Calculations on rhombohedral GaBAs2 (R3m) (under 2.5 GPa pressure) with r2SCAN yield a volumetric strain of -2.506 %.